[PBEsol+DMFT] VPd3 [Pm-3m], +3% [001] uniaxial strain: largest long-lived d-shell local moment in the paramagnetic state = 1.768 Bohr magnetons, highest instantaneous on-site magnetic moment of the d electrons = 2.459 Bohr magnetons, effective mass enhancement = 2.671
[PBEsol+DMFT] Pb2CoTeO6 [R-3], +1.2% [0001] uniaxial strain: largest long-lived d-shell local moment in the paramagnetic state = 2.857 Bohr magnetons, highest instantaneous on-site magnetic moment of the d electrons = 2.883 Bohr magnetons
[PBEsol+DMFT] MnGaGe [P4/nmm], +2% biaxial strain in the (001) plane: largest long-lived d-shell local moment in the paramagnetic state = 1.886 Bohr magnetons, highest instantaneous on-site magnetic moment of the d electrons = 2.569 Bohr magnetons
[PBEsol+DMFT] CdMnGe [P4/nmm], with the lattice vectors of CdMnSi: largest long-lived d-shell local moment in the paramagnetic state = 2.394 Bohr magnetons, highest instantaneous on-site magnetic moment of the d electrons = 2.881 Bohr magnetons
[PBEsol+DMFT] W2Ru7Co3 [Pm]: largest long-lived d-shell local moment in the paramagnetic state = 0.402 Bohr magnetons, highest instantaneous on-site magnetic moment of the d electrons = 1.572 Bohr magnetons, effective mass enhancement = 1.343
[PBEsol+DMFT] TaCo2 [Fd-3m]: largest long-lived d-shell local moment in the paramagnetic state = 0.243 Bohr magnetons, highest instantaneous on-site magnetic moment of the d electrons = 1.478 Bohr magnetons, effective mass enhancement = 1.371
[PBEsol+DMFT] Cr5Ir [P4/mmm]: largest long-lived d-shell local moment in the paramagnetic state = 0.985 Bohr magnetons, highest instantaneous on-site magnetic moment of the d electrons = 2.302 Bohr magnetons, effective mass enhancement = 1.679
[PBEsol+DMFT] MoPd6Au2 [C2/m]: largest long-lived d-shell local moment in the paramagnetic state = 0.598 Bohr magnetons, highest instantaneous on-site magnetic moment of the d electrons = 1.938 Bohr magnetons, effective mass enhancement = 1.239
[PBEsol+DMFT] Ti4TaC5 [I4/m], with the lattice vectors of Zr4TaC5: largest long-lived d-shell local moment in the paramagnetic state = 0.061 Bohr magnetons, highest instantaneous on-site magnetic moment of the d electrons = 1.484 Bohr magnetons, effective mass enhancement = 1.070
[PBEsol+DMFT] ordered Hf0.75Zr0.25Fe2 [R3m]: largest long-lived d-shell local moment in the paramagnetic state = 1.003 Bohr magnetons, highest instantaneous on-site magnetic moment of the d electrons = 2.054 Bohr magnetons, effective mass enhancement = 2.223
[PBEsol+DMFT] Fe2In3 [P-3m1], -1% biaxial strain in the (0001) plane: largest long-lived d-shell local moment in the paramagnetic state = 1.671 Bohr magnetons, highest instantaneous on-site magnetic moment of the d electrons = 2.228 Bohr magnetons, effective mass enhancement = 4.129
[PBEsol+DMFT] ordered Nb3In0.5Ga0.5 [Pm-3], +1.2% [111] uniaxial strain: largest long-lived d-shell local moment in the paramagnetic state = 0.202 Bohr magnetons, highest instantaneous on-site magnetic moment of the d electrons = 1.746 Bohr magnetons, effective mass enhancement = 1.140
[PBEsol+DMFT] BiNi2GaO6 [R3], -3.6% biaxial strain in the (11-20) plane: largest long-lived d-shell local moment in the paramagnetic state = 1.757 Bohr magnetons, highest instantaneous on-site magnetic moment of the d electrons = 1.842 Bohr magnetons
[PBEsol+DMFT] RbCrVCl6 [P-31c]: largest long-lived d-shell local moment in the paramagnetic state = 3.005 Bohr magnetons, highest instantaneous on-site magnetic moment of the d electrons = 3.125 Bohr magnetons
[PBEsol+DMFT] Pd6In2SnSb [P-6m2], on the lattice of Ni6In2SnSb: largest long-lived d-shell local moment in the paramagnetic state = 0.022 Bohr magnetons, highest instantaneous on-site magnetic moment of the d electrons = 0.679 Bohr magnetons, effective mass enhancement = 1.010
[PBEsol+DMFT] TiRu2Ni [P4/mmm]: largest long-lived d-shell local moment in the paramagnetic state = 0.141 Bohr magnetons, highest instantaneous on-site magnetic moment of the d electrons = 1.575 Bohr magnetons, effective mass enhancement = 1.230